Simulation summary

## FPtS4 in P-1
r²SCAN+rVV10 results
cohesive energy with spin-orbit coupling: 3.56 eV/atom

## NaIr(SO4)2 in C2/m
r²SCAN results
cohesive energy with spin-orbit coupling: 4.39 eV/atom

## Na2O6Pt2Zn in C2/m
r²SCAN results
cohesive energy with spin-orbit coupling: 4.06 eV/atom

## C10H10N4PtS4 in P-1
r²SCAN+rVV10 results
cohesive energy with spin-orbit coupling: 4.72 eV/atom

## C8H18Cl4N2O4Pt in P21/c
r²SCAN+rVV10 results
cohesive energy with spin-orbit coupling: 4.19 eV/atom

## F13Hf2K5 in C2/m
r²SCAN results
cohesive energy with spin-orbit coupling: 5.03 eV/atom

## HfMgO6Y2 in P2_1/c
r²SCAN results
cohesive energy with spin-orbit coupling: 6.95 eV/atom

## Ca2O7Os2 in Fd-3m
r²SCAN results
cohesive energy with spin-orbit coupling: 5.62 eV/atom

## Ir2O6Y in P-31m
r²SCAN results
cohesive energy with spin-orbit coupling: 5.46 eV/atom

## Cl4OsY4 in C2/c
r²SCAN+rVV10 results
cohesive energy with spin-orbit coupling: 5.19 eV/atom

## ordered Hf0.75Zr0.25Nb2 in R3m
r²SCAN results
cohesive energy with spin-orbit coupling: 6.15 eV/atom

## ScHf2Zn in I4/mmm
r²SCAN results
cohesive energy with spin-orbit coupling: 4.52 eV/atom

## Ir2La2Y3 in C2/m
r²SCAN results
cohesive energy with spin-orbit coupling: 5.29 eV/atom

## Li2PtS2 in Immm
r²SCAN results
cohesive energy with spin-orbit coupling: 3.89 eV/atom

## Rb2Y2HfS6 in C2/m
r²SCAN+rVV10 results
cohesive energy with spin-orbit coupling: 5.27 eV/atom

## CuLi4O6W in C2
r²SCAN results
cohesive energy with spin-orbit coupling: 4.96 eV/atom